DFT results

a single Mg adatom on Si(100)-(2×1), with one Cl on each dimer atom by r2SCAN+rVV10 (remark: may depend on the cell and k-mesh) => shortest distance to an Cl atom at the transition state of the lowest-barrier hop 2.45 Å, height h at the TS of the most favorable hop, above the top atom of the clean surface 1.36 Å, Bader charge at the saddle point for the most favorable hop 0.99 e, adatom local spin magnetic moment, magnitude, by Hirshfeld analysis at the saddle of the minimum-barrier hop 0.81 Bohr magnetons